First-principles data

Cl8Li5Ni [Cmmm] | r²SCAN+U shifted to the HSE06 gap | RI (long-wavelength limit): 1.99 | high-frequency dielectric constant: 3.96 | RI at 589 nm: 1.43 | static electronic birefringence: 0.265 | refractive-index anisotropy at 589 nm: 0.232 | direct optical absorption onset E_onset at 1 μm⁻¹: 1.69 eV
AgCl6ITl2 [C2/m] | r²SCAN+rVV10 shifted to the HSE06 gap | RI (long-wavelength limit): 2.55 | high-frequency dielectric constant: 6.50 | RI at 589 nm: 3.46 | static electronic birefringence: 1.188 | refractive-index anisotropy at 589 nm: 2.634 | direct optical absorption onset E_onset at 1 μm⁻¹: 1.67 eV
Ag3F8 [P21/c] | r²SCAN shifted to the HSE06 gap | RI (long-wavelength limit): 2.02 | high-frequency dielectric constant: 4.09 | RI at 589 nm: 2.23 | static electronic birefringence: 0.538 | refractive-index anisotropy at 589 nm: 0.707 | direct optical absorption onset E_onset at 1 μm⁻¹: 2.50 eV
BrF2IRa2 [P4mm] | r²SCAN shifted to the HSE06 gap + spin-orbit coupling | RI (long-wavelength limit): 1.83 | high-frequency dielectric constant: 3.34 | RI at 589 nm: 1.86 | static electronic birefringence: 0.012 | refractive-index anisotropy at 589 nm: 0.013 | Abbe coefficient: 37
Ce4ThN5H4 [I-4] | r²SCAN shifted to the HSE06 gap | RI (long-wavelength limit): 3.61 | high-frequency dielectric constant: 13.1 | RI at 589 nm: 3.74 | static electronic birefringence: 0.062 | refractive-index anisotropy at 589 nm: 0.028 | direct optical absorption onset E_onset at 1 μm⁻¹: 0.45 eV
Cl5PbRb3 [Pnma] | r²SCAN+rVV10 shifted to the HSE06 gap | RI (long-wavelength limit): 1.76 | high-frequency dielectric constant: 3.09 | RI at 589 nm: 1.79 | static electronic birefringence: 0.024 | refractive-index anisotropy at 589 nm: 0.028 | Abbe coefficient: 31
Rb2LiAsO4 [Cmc21] | r²SCAN shifted to the HSE06 gap | RI (long-wavelength limit): 1.61 | high-frequency dielectric constant: 2.60 | RI at 589 nm: 1.63 | static electronic birefringence: 0.008 | refractive-index anisotropy at 589 nm: 0.008 | Abbe coefficient: 58
C4H8CaO10P2 [P2/c] | r²SCAN+rVV10 shifted to the HSE06 gap | RI (long-wavelength limit): 1.60 | high-frequency dielectric constant: 2.55 | RI at 589 nm: 1.61 | static electronic birefringence: 0.096 | refractive-index anisotropy at 589 nm: 0.100 | Abbe coefficient: 69
Br2ClRbSr [Cmcm] | r²SCAN+rVV10 shifted to the HSE06 gap | RI (long-wavelength limit): 1.68 | high-frequency dielectric constant: 2.83 | RI at 589 nm: 1.71 | static electronic birefringence: 0.024 | refractive-index anisotropy at 589 nm: 0.027 | Abbe coefficient: 40
AuCrSe2 [R-3m] | r²SCAN shifted to the HSE06 gap | RI (long-wavelength limit): 3.02 | high-frequency dielectric constant: 9.13 | RI at 589 nm: 3.81 | static electronic birefringence: 0.279 | refractive-index anisotropy at 589 nm: 0.149 | direct optical absorption onset E_onset at 1 μm⁻¹: 2.09 eV
TlZnCrCl6 [P312] | r²SCAN+U+rVV10 shifted to the HSE06 gap | RI (long-wavelength limit): 1.91 | high-frequency dielectric constant: 3.65 | RI at 589 nm: 1.97 | static electronic birefringence: 0.019 | refractive-index anisotropy at 589 nm: 0.024 | Abbe coefficient: 19
I5In3Tl2 [C2/m] | r²SCAN+rVV10 shifted to the HSE06 gap | RI (long-wavelength limit): 2.58 | high-frequency dielectric constant: 6.65 | RI at 589 nm: 2.96 | static electronic birefringence: 0.005 | refractive-index anisotropy at 589 nm: 0.012 | direct optical absorption onset E_onset at 1 μm⁻¹: 1.92 eV
AuLa2Te5Y [Cmc21] | r²SCAN+rVV10 shifted to the HSE06 gap | RI (long-wavelength limit): 3.55 | high-frequency dielectric constant: 12.6 | RI at 589 nm: 3.98 | static electronic birefringence: 0.184 | refractive-index anisotropy at 589 nm: 0.157 | direct optical absorption onset E_onset at 1 μm⁻¹: 0.89 eV
HfRb2S3 [Cmcm] | r²SCAN+rVV10 shifted to the HSE06 gap | RI (long-wavelength limit): 2.06 | high-frequency dielectric constant: 4.26 | RI at 589 nm: 2.18 | static electronic birefringence: 0.126 | refractive-index anisotropy at 589 nm: 0.213 | Abbe coefficient: 10
C15H11ClO [P-1] | r²SCAN+rVV10 shifted to the HSE06 gap | RI (long-wavelength limit): 1.91 | high-frequency dielectric constant: 3.64 | RI at 589 nm: 2.02 | static electronic birefringence: 0.614 | refractive-index anisotropy at 589 nm: 0.799 | Abbe coefficient: 8.8
H2PbS2 [Pm] | r²SCAN shifted to the HSE06 gap | RI (long-wavelength limit): 2.46 | high-frequency dielectric constant: 6.06 | RI at 589 nm: 2.84 | static electronic birefringence: 0.222 | refractive-index anisotropy at 589 nm: 0.544 | direct optical absorption onset E_onset at 1 μm⁻¹: 2.16 eV